crystal; space group; case; theory; substitution energy [eV]
tetragonal VZrC₂; No. 123; substitutional B on the C site (next to 4 V and 2 Zr), site fraction 1/16; DFT (LDA); -0.07